Calculated properties

crystal  symmetry  system  functional  minimum optical phonon frequency ω$_{min}$ at the Γ point (imaginary modes negative) [cm⁻¹]
Zn$_2$Cd$_3$Pt$_3$  Pmm2, No. 25  -  PET-OMAD-S (machine-learned potential)  58.19
Zr$_3$HfS$_8$  R$\bar{3}$m, No. 166  -  SevenNet-0 (machine-learned potential)  54.22
rock salt HfC  Fm$\bar{3}$m, No. 225  strained +2.25% in shear between [001] and [110]  LDA  449.7
Sn3Ge4S7  C2/m  -  PET-OMat-S (machine-learned potential)  -95.95
SnZn$_5$  R32, No. 155  -  PET-OMAD-S (machine-learned potential)  -25.67
Ga2B3N4P  Imm2  -  PET-OMat-S+D3(BJ) (machine-learned potential)  147.8
SnHfSi$_2$O$_8$  Pmmm, No. 47  -  PBE  -234.6
W$_3$HfSi$_3$Ge  Pm, No. 6  -  MACE-MPA-0 (machine-learned potential)  36.45